Simulation summary

crystal & theory & interface energy [J/m^2] \\
\hline
InGaAs$_{2}$(001) contacted by WGe$_{2}$ & r²SCAN & 1.38 \\
V2C on AlSb(001) & r²SCAN & 1.26 \\